Simulation summary

Crystal  Symmetry  Functional  Remark  Result
Mo2WTaSi8  Pmmm  PET-OMat-S (machine-learned potential)  -  lowest q = 0 optical phonon frequency ν_opt (minus sign if imaginary) 145.9 cm^-1
Pd5CaSi  P4/mmm  DFT (PBEsol)  without LO-TO splitting  highest-frequency Γ mode without LO–TO splitting 334 cm^-1
InPtZr  F-43m  PET-OMAD-S (machine-learned potential)  -  bulk modulus B_0 125 GPa
ordered In0.75Al0.25  Cmmm  PET-MAD-S 1.6 (machine-learned potential)  without LO-TO splitting  highest-frequency Γ mode without LO–TO splitting 162 cm^-1